Compound & Space group & Method & Remark & Formation energy [eV atom⁻¹] & experiment \\
\hline
CdHgSe$_{3}$Zn & Imm2 & PBEsol & - & -0.47 & - \\
B$_{7}$InN$_{8}$ & Imm2 & optB88-vdW & doubtful: it includes the strain energy of another functional's geometry & -0.59 & - \\
β-Bi$_{2}$O$_{3}$ & - & MACE-MPA-0 (machine-learned potential) & - & -1.36 & Bi2O3 (P21/c): formation enthalpy = -577 kJ/mol (298 K) \\
BaCd$_{2}$MgO$_{4}$ & P4/mmm & PBEsol & - & -1.46 & - \\
Zr2NbCN2 & P-3m1 & PBEsol & doubtful: it includes the strain energy of another functional's geometry & -1.38 & - \\
Mn2PtGa & Pmmm & MACE-MPA-0 (machine-learned potential) & - & -0.30 & - \\
Cu2CdSiO4 & P-3m1 & optB88-vdW & doubtful: it includes the strain energy of another functional's geometry & -1.01 & - \\
SmLaSb2Te2 & P4mm & PET-OMat-S (machine-learned potential) & - & -1.22 & - \\